First-principles data

At the r2SCANh level, Ba$_{2}$SrRuH$_{6}$O (P4/mbm) shows a calculated band gap of 3.5 eV.

At the HSE06 level, hexagonal antiperovskite Ba$_{3}$BiN shows a calculated band gap of 1.4 eV.

According to HSE06, Mg$_{3}$CdZn$_{2}$Te$_{6}$ (Cm) has a calculated band gap of 2.3 eV.

According to r2SCAN, ErYSe2 (P4/mmm) (remark: 4f levels left out) has a calculated band gap of 0.0 eV.

At the r2SCAN level, BaSr$_{2}$Ta$_{2}$Si$_{2}$N$_{8}$ (Pca2$_{1}$) shows a calculated band gap of 3.2 eV.

At the r2SCANh level, AlRe$_{3}$O$_{12}$ (R3) shows a calculated band gap of 5.5 eV.

At the r2SCAN level, Mg$_{2}$TiTaWN$_{5}$ (P6$_{3}$mc) shows a calculated band gap of 0.0 eV.

According to r2SCAN+rVV10, InGa$_{3}$S$_{4}$ (P3m1) has a calculated band gap of 1.7 eV.

At the rev-vdW-DF2 level, Sr2Te5Cl2 (P-4m2) shows a calculated band gap of 0.0 eV.

According to r2SCAN, K3H2 (P-3m1) has a calculated band gap of 0.0 eV.

According to HSE06, zinc-blende LaN has a calculated band gap of 2.2 eV.

At the r2SCAN level, CaCuTeF (P4/nmm) shows a calculated band gap of 2.2 eV.

According to DD-RSH-CAM with spin-orbit coupling, Na$_{2}$SbBr$_{5}$ (P-1) has a calculated band gap of 3.3 eV.

At the PBEsol level, Li$_{2}$CoZnH$_{6}$ (Fm-3m) shows a calculated band gap of 0.0 eV.

According to HSE06, Al$_{4}$GeO$_{8}$ (C2/m) has a calculated band gap of 6.0 eV.

At the r2SCAN+rVV10 level, GaGe$_{2}$AsH$_{2}$Cl$_{2}$ (P3m1) shows a calculated band gap of 1.2 eV.